Calculated properties

| Crystal | Case | Method | Remark | a-axis length [Å] | Unit cell parameter b [Å] | c [Å] | V per formula unit [Å³] | Largest cell-angle deviation Δθ_max from 90° [°] |
|---|---|---|---|---|---|---|---|---|
| MgO in the rock-salt structure with Be occupying 3 of the 16 Mg sites in the cell | one quasi-random cell, stress-free, space group P1, pseudocubic axes a ≤ b ≤ c | LDA | not checked against measurements | 4.114 | 4.123 | 4.145 | 17.58 | 0.4 |
| rutile TiO2 | (110) film strained 50% of the way to the lattice of RhO2, space group Cmm2, the ideal rutile cell's axes a ≤ b | LDA | not checked against measurements; its symmetry isn't settled | 4.503 | 4.503 | 2.990 | 30.31 | 0.3 |